Simulation summary

DFT-PBEsol run on ordered GaTe₀.₂₅Se₀.₂₅S₀.₅, sheet (remark: doubtful) finished: electron affinity = 3.81 eV
r²SCAN+rVV10 run on orthorhombic perovskite YInO₃(100) surface, d_slab = 5.8 Å finished: electron affinity = 3.59 eV
BEEF-vdW run on Rb₂PdF₆(111) surface (space group Fm3̄m, No. 225), d_slab = 14.8 Å finished: electron affinity = 4.81 eV
SG4 run on ordered In₀.₂Ga₀.₈P₀.₈As₀.₂(112̄0) surface (space group R3m, No. 160), d_slab = 7.9 Å finished: electron affinity = 3.95 eV
rVV10 run on As₂S₂Se (space group P2₁/c, No. 14), sheet, 1-layer-thick film finished: electron affinity = 3.81 eV
HISS run on Ga₂AlNAs₂(010) surface (space group Cm, No. 8), d_slab = 3.7 Å finished: electron affinity = 3.16 eV
HISS run on ordered In₀.₅Al₀.₅S(010) surface (space group Ima2, No. 46), d_slab = 4.5 Å finished: electron affinity = 3.19 eV
sX-LDA run on InAl₂P₂As, (100) film, thickness ≈ 8 Å, indices referred to the ordered cell finished: electron affinity = 4.31 eV
DFT-r2SCAN run on CsSbF₄(100) surface (space group C2, No. 5), d_slab = 11.3 Å finished: electron affinity = 2.19 eV
DFT-PBEsol run on AlBiS₂(112̄0) surface (space group R3̄m, No. 166), d_slab = 7.0 Å finished: electron affinity = 4.31 eV
DFT (LDA) run on WTe2, sheet finished: electron affinity = 4.02 eV
DFT-r2SCAN run on BaAgBiTe₃(010) surface (space group P2₁/m, No. 11), d_slab = 4.5 Å finished: electron affinity = 3.37 eV